Computed values

ordered CrS$_{1.5}$Se$_{0.5}$ (P3m1, No. 156), at 8 gigapascals by LDA+U → lowest Γ-point phonon frequency excluding acoustic modes (imaginary reported as negative) 62.36 cm⁻¹
CsKBrI (R3m) by r²SCAN → ⟨ε$_∞$⟩ 2.597, orientationally averaged refractive index in the long-wavelength limit 1.611, signed birefringence (n$_ε$ − n$_ω$) 0.006
HfAg (Pmma) by HSE06 → atomic volume 20 Å³ per atom
Ti$_6$AuAs$_2$ (P$\bar{6}$2m, No. 189) by PET-OMat-S (machine-learned potential) → elastic tensor component C$_{44}$ 65.97 GPa, Hill-averaged Poisson ratio 0.320, v$_L$ (polycrystal) 5.434 km s⁻¹, transverse sound velocity v$_t$ of the polycrystalline aggregate 2.799 km s⁻¹, θ$_D$ from the mean sound velocity 364.4 K
NbFePt$_2$ (P4/mmm, No. 123), constrained to the NbZnPt$_2$ lattice by GGA-PBEsol → magnetic moment per atom 0.3 μB/atom
MgAlSiN$_3$ (P2$_1$, No. 4) by HSEsol (remark: without LO-TO splitting) → ω$_{max}$(Γ) 922 cm⁻¹
V$_6$Mo$_3$MnCr$_2$ (Cmmm, No. 65), -1.2% uniaxial strain parallel to [010] by r²SCAN → maximum first-shell bond length around manganese 2.551 Å, mean transverse strain ε$_{trans}$ 0.506 %
ordered TiSi$_{0.75}$Ge$_{0.25}$ (C2/m, No. 12) by OFR2 (remark: doubtful: it includes the strain energy of another functional's geometry) → E$_{form}$ -0.5 eV atom⁻¹
MnPt$_5$ (Cmmm, No. 65) by WC (remark: doubtful: it includes the strain energy of another functional's geometry) → E$_{form}$ -0.2 eV atom⁻¹
AlNiPt$_2$ (P4/mmm, No. 123) by PET-OMat-S (machine-learned potential) → atomic volume 14 Å³ per atom
Mg$_2$ZnO$_3$ (Cc, No. 9) by DD-r2SCANH → calculated bandgap energy 5.8 eV
Y$_4$SbS$_3$ (I4/mmm, No. 139) by r²SCAN → cell parameter a 5.746 Å, c lattice constant 11.39 Å, ρ$_{calc}$ 5.066 g/cc, average nearest-neighbor distance 2.804 Å
CsAu (P$\bar{6}$m2, No. 187) by HSE06 → cell parameter a 5.068 Å, c lattice constant 4.565 Å, ρ$_{calc}$ 5.394 g/cc, average nearest-neighbor distance 3.711 Å [lab value: CsAu (CsCl type, Pm-3m): density = 7.065 g/cm³]
ZrRh2Au (P4/mmm), on the lattice of ZrRh2Cu by HSE12s (remark: without LO-TO splitting) → ω$_{max}$(Γ) 245 cm⁻¹
YTlPbI$_6$ (P312, No. 149) by r²SCAN → E$_{form}$ -1.3 eV atom⁻¹
monoclinic KO3Cl (P21/m) by GGA-PBEsol → θ$_D$ from the mean sound velocity 245.7 K